{"formula": "Ti4CH3", "sg": "R-3m", "case": "(01-18) facet", "xc": "r2SCAN+rVV10", "WF [eV]": 4.0}
{"formula": "IrSi2", "sg": "P4/mmm", "xc": "r2SCAN", "largest atom-resolved magnetic moment [μ_B]": 0.34, "μ0M [T]": 0.12, "unsigned degree of spin polarisation at EF [%]": 44, "E(lowest non-FM order) − E(FM) [meV per magnetic atom]": 8}
{"formula": "BaSrAl4", "sg": "Imm2", "xc": "r2SCAN", "density ρ [g/cm³]": 3.51, "E_hull (compound itself excluded from the hull) [meV atom⁻¹]": 13, "E_coh [eV per atom]": 3.32, "density of states at the Fermi level [per eV per atom]": 0.13}
{"formula": "CuNiCe2", "sg": "Fm-3m", "xc": "r2SCAN", "net magnetic moment μ [Bohr magnetons per atom]": 0.0}
{"formula": "PtRhLa2", "sg": "Pm-3m", "xc": "r2SCAN", "volume [A^3/atom]": 24}
{"formula": "L1_2-ordered Ru3Ta with Ta richness of 0.8", "xc": "VASP (PBEsol)", "mean specific surface energy [J m⁻²]": 2.76, "work function spread [meV]": 259, "average surface stress f [N/m]": 2.03}
{"formula": "AuPtZr", "sg": "I4mm", "xc": "r2SCAN+rVV10", "net magnetic moment μ [Bohr magnetons per atom]": 0.0}
{"formula": "Rh2YSi2", "sg": "I4/mmm", "xc": "PBEsol", "calculated band gap [eV]": 0.0}